Simulation summary

When CuPd3(0001) (space group #194) (4.4 Å film) is calculated with DFT-LDA (remark: doubtful), the average DOS within approximately ±0.2 eV of the Fermi level is 1.448 states/eV per atom.

When a thin (001)-oriented layer of Cu4NiPt4 (about 7 Å thick (on the ordered crystal's own axes), with Ag for the outermost Cu) is calculated with DFT (PBEsol), the average DOS within approximately ±0.2 eV of the Fermi level is 1.001 states/eV per atom.

We ran vdW-DF-cx on an iridium-on-iron substitution in FeLa2LiO6 (space group #148) (1 in 4) (remark: not the ground state) and found that its total spin moment per cell is 11 Bohr magnetons and its largest local spin magnetic moment μ_spin is 2.198 Bohr magnetons.

We ran PBEsol+DMFT on W3Mo3Si2 (space group #155) and found that its highest long-lived on-site d-electron moment in the paramagnetic (PM) phase is 0.074 Bohr magnetons, its maximum short-time (τ = 0) d-shell moment is 1.721 Bohr magnetons and its mass enhancement m*/m is 1.047.

We ran DFT (PBEsol) on CoHfGe(100) (space group #62) (9.6 Å film) and found that its workfunction is 4.77 eV.

When a germanium-on-sulfur substitution (site 3 of 4) in 6R-tantalum disulphide (space group #160) (1 in 16) is calculated with r2SCAN+D3(BJ)+SOC (remark: doubtful: it includes the strain energy of another functional's geometry), the substitutional energy is 3.71 eV.

When Nb2CrCo (space group P4/mmm) is calculated with BEEF-vdW, the average DOS within approximately ±0.4 eV of the Fermi level is 1.028 states/eV per atom.

We ran SOGGA on scheelite-type caesium pertechnetate(100) (space group #88) (9.0 Å film) (remark: doubtful: it includes the strain energy of another functional's geometry) and found that its E_surf is 0.19 J m-2.